First-principles data

formula & space group & theory & remark & maximum zone-center phonon frequency (no LO-TO splitting) [cm^-1] \\
\hline
Ge(PO4)F & Pnma & r2SCAN meta-GGA & without LO-TO splitting & 1210 \\
gadolinium phosphide (GdP) & Fm$\bar{3}$m & r2SCAN meta-GGA & without LO-TO splitting & 211 \\
Ba$_{3}$OS$_{2}$ & P$\bar{3}$m1 & r2SCAN+rVV10 & without LO-TO splitting & 303 \\
Hf$_{3}$PN$_{6}$ & Cmc2$_{1}$ & r2SCAN meta-GGA & has imaginary modes; without LO-TO splitting & 963 \\